DFT results

According to r2SCAN+rVV10, the reaction HfCp2Me2 → Hf(C5H5)2Me* + Me* (HfCp2Me2 = bis(cyclopentadienyl)dimethylhafnium) at a full inhibitor layer of acetic acid (bound by AcOH → C2H3O2* + ½ H2; 6.7 per nm²), less one molecule per cell, on bare Cu(111) (1.48 nm² cell) (remark: an unconfirmed saddle; the inhibitors move aside, over an unknown barrier) has a partial charge of the reacting Cu atom at the transition state from Bader analysis of 0.16 e, a partial charge of the reacting Hf atom at the transition state from Bader analysis of 1.98 e and a partial charge of the reacting C atom at the transition state from Bader analysis of -0.35 e.
At the r2SCAN+rVV10 level, the reaction O-H* + Cu(hfac)2 → O-Cu(hfac)* + Hhfac (Cu(hfac)2 = bis(hexafluoroacetylacetonato)copper) on amorphous SiO2 with 4.1 OH per nm² (2.90 nm² cell) (remark: one patch of a glass that a learned potential made; the slab has a lower form) shows a partial charge of the reacting Cu atom at the transition state from Bader analysis of 1.29 e.